Calculated properties

compound  symmetry  system  method  electronic DOS in a window of about ±0.2 eV centered on the Fermi energy [states/eV per atom]
monoclinic W-Mo compound W2Mo3 (100)  #12  6.5 Å thick layer  WC  1.089
orthorhombic TiGeSi (010)  #43  8.6 Å thick layer  DFT-PBEsol  0.888